Simulation summary

Formula & Symmetry & System & Method & a [Å] & Unit-cell edge length c [Å] & avg. dopant–NN distance (7 neighbors) [Å] & Volumetric strain based on volume per atom [%] \\
\hline
trigonal Li3CeSb2 & P-3m1, No. 164 & mercury substituting for lithium (HgLi) (7-fold site), substitution level 1/27 & PBEsol & 4.550 & 7.245 & 2.946 & 0.617 \\